DFT results

| compound | space group | case | method | energy distance from the anion vacancy's deepest charge transition level to the closer band edge with the HSE06 hybrid functional [eV] |
|---|---|---|---|---|
| Sc₂TiO₅ (scandium titanium oxide) | #36 | O vacancy | the study of a defect in HSE06 (with r²SCAN's lattice and size correction) | 1.26 |